1. orthorhombic BaSi2, temperature: 300, doping: 20: r2SCAN complexity factor N_v*K* at an electron doping level of 10²⁰ cm⁻³ and T = 300 K 2.9, n-type PF_best/PF_worst at 300 K and the optimal doping for the best axis 2.9, complexity factor (p-type, 10²⁰ carriers/cm³, 300 K) 1.5, best-to-worst-axis S²σ ratio at 300 K, at the hole concentration that maximizes the best-axis S²σ 7.3
2. intermetallic LaCoAl4 (space group Pmma, #51), temperature: 300, doping: 20: r2SCAN complexity factor N_v*K* at an electron doping level of 10²⁰ cm⁻³ and T = 300 K 4.4, complexity factor (p-type, 10²⁰ carriers/cm³, 300 K) 2.5, two-signed thermoelectric power at T = 300 K 0.0 uV/K